| compound | symmetry | method | E_form [eV per atom] | experimental value |
|---|---|---|---|---|
| tetragonal ZrNi5Al2 | I4/mmm | r2SCAN meta-GGA | -0.53 | - |
| triclinic NaAg2MnCl6 | P1 | r2SCAN+U | -1.18 | - |
| monoclinic Ni5Sn | C2/m | r2SCAN meta-GGA | -0.03 | - |
| orthorhombic NiPtZn2 | Pmmn | r2SCAN meta-GGA | -0.43 | - |
| tetragonal CuSc5Se4 | I4/m | r2SCAN meta-GGA | -1.50 | - |
| tetragonal Zr2CuBi3 | P-4m2 | r2SCAN meta-GGA | -0.24 | - |
| monoclinic PbCu2(TeO3)2Cl2 | P21 | r2SCAN meta-GGA | -1.06 | - |
| tetragonal ordered Zr0.5Ti0.5Cu2 | P4/mmm | r2SCAN meta-GGA | -0.10 | - |
| monoclinic PbGa2NpCl8 | P2/m | r2SCAN+rVV10 | -1.49 | - |
| tetragonal ordered Ba0.8Ca0.2F2 | I4/m | r2SCAN meta-GGA | -4.17 | - |
| tetragonal VFeRh14 | P4/mmm | r2SCAN meta-GGA | -0.12 | - |
| tetragonal RbCuMnSe2 | I-4m2 | r2SCAN meta-GGA | -0.96 | - |
| SrAg3Ni4O12 | Im-3 | r2SCAN+U | -0.89 | - |
| tetragonal MnNi2Al5 | I4/mmm | r2SCAN meta-GGA | -0.44 | - |
| orthorhombic GdMoC2 | Pnma | r2SCAN meta-GGA | -0.30 | - |
| orthorhombic SrTe2 | Pnma | r2SCAN+rVV10 | -1.33 | - |
| tetragonal Rh2Ga | I4/mmm | r2SCAN meta-GGA | -0.41 | - |
| monoclinic C2H6P2S6 | P21/c | r2SCAN+rVV10 | -0.20 | - |
| trigonal NaMgSnCl6 | P-31c | r2SCAN+rVV10 | -1.70 | - |
| tetragonal Sc2CoRh | P4/mmm | r2SCAN meta-GGA | -0.69 | - |
| monoclinic Ba3Cu2PuO9 | C2/m | r2SCAN meta-GGA | -2.26 | - |
| hexagonal CaMg6Zr | P-6m2 | r2SCAN meta-GGA | 0.02 | - |
| monoclinic Ni6Cu3Al | P21/m | r2SCAN meta-GGA | -0.10 | - |
| orthorhombic EuMgSi | Pnma | r2SCAN meta-GGA | -0.51 | - |
| Ca2Cu3Al2 | C2/m | r2SCAN meta-GGA | -0.21 | - |
| orthorhombic Cs2PdAs2 | Cmcm | r2SCAN+rVV10 | -0.66 | - |
| orthorhombic LuVO4 | Cmcm | r2SCAN meta-GGA | -3.17 | - |
| monoclinic SbOF | P21/c | r2SCAN+rVV10 | -1.92 | - |
| hexagonal Ni3InGa2 | P6/mmm | r2SCAN meta-GGA | -0.34 | - |
| ErZn3P3 | P63/mmc | r2SCAN meta-GGA | -0.75 | - |
| rhombohedral HgScBr3 | R-3 | r2SCAN+rVV10 | -1.47 | - |
| tetragonal Ta5Si3 | - | r2SCAN meta-GGA | -0.67 | formation enthalpy = -335.4 kJ/mol |